DFT results

Formula, Method, O-H distance in the transition state (breaking bond) [Å], H-F distance in the transition state (forming bond) [Å], Magnitude of the transition state's imaginary frequency (rigid slab) [cm-1], Net Bader charge on the adsorbate in the transition state [e], Zero-point correction to the forward barrier [eV]
surface reaction H₂O* + F* ⟶ HF* + OH* on the Ir(100) slab, rev-vdW-DF2, 1.11, 1.27, 50, -0.51, -0.05